- BaSrMgAs2 (#36), (100) surface plane, 6.8 Å film: HSE06 mean nearest-neighbor separation 2.808 Å, z_max − z_min of the slab's atomic positions 4.874 Å, shortest nearest-neighbor distance 2.560 Å
- perovskite ZnGeO3 (#62), Mo-on-Ge substitution, 1 in 8: r²SCAN total spin moment per cell 2 μB, maximum site-projected spin moment 1.204 μB
- Ti2Ta2NbRu5 (#123), (110) surface plane, 8.6 Å film: PBEsol work function φ 4.66 eV
- C15 TiCo2 (#227), K-on-Ti substitution, 1 in 8: optB86b-vdW (remark: doubtful: it includes the strain energy of another functional's geometry) substitution energy 4.98 eV
- TiNbV (#129), (110) surface plane, 4.5 Å film: HSE12s work function φ 4.39 eV
- Eu3Cu2Zn2P4 (#164), neutral Eu vacancy (next to 3 Cu, 6 P and 3 Zn), 33-atom cell: PBEsol average outward breathing displacement of the defect's nearest neighbours -0.023 Å, maximum host-atom displacement Δr_max 0.096 Å
- Ni5Si (#65), (010) surface plane, 15.3 Å film: PBEsol density of states within about 0.2 eV of the Fermi energy 1.165 states/eV per atom, spin polarization ratio near the Fermi energy -23.80 %, maximum site-projected spin moment 0.227 μB
- Y2Lu2As2SbBi (#10): r²SCAN ρ_calc 7.839 g/cm^3, mean nearest-neighbor separation 2.945 Å, a 7.291 Å, lattice parameter b 4.206 Å, cell parameter along the c axis 7.378 Å, lattice parameter β (conventional cell) 109.2 degrees
- Pt4SSe5Te2 (#1), neutral Pt vacancy (site 1 of 4), 24-atom cell: OFR2 density of states within about 0.4 eV of the Fermi energy 0.316 states/eV per atom
- MgIrZn2O6 (R3), neutral H interstitial, 40-atom cell: r²SCAN density of states within about 0.4 eV of the Fermi energy 0.528 states/eV per atom
- CrAl (#74): PBEsol+DMFT calculated E_gap 0.00 eV
- magnetoplumbite-type SrFe12O19: r²SCAN (remark: doubtful: the average over energy may be far from the value at the Fermi level itself, and can even change the other way) density of states within about 0.4 eV of the Fermi energy 0.304 states/eV per atom, spin polarization ratio near the Fermi energy -15.24 %
- CaPd3Ti4O12 (#204), vanadium-on-Ti substitution, 1 in 8: PBEsol+U total spin moment per cell 1.015 μB, maximum site-projected spin moment 1.164 μB
- Y6RhZn (#12), Ag-on-Zn substitution, 1 in 4: vdW-DF-C09 density of states within about 0.4 eV of the Fermi energy 1.293 states/eV per atom
- Sc4AgZn (#123), (110) surface plane, 9.2 Å film: r²SCAN+SOC surface energy per unit area 1.16 J m-2
- TaVMo6 (#123): r²SCAN-L density of states within about 0.4 eV of the Fermi energy 0.536 states/eV per atom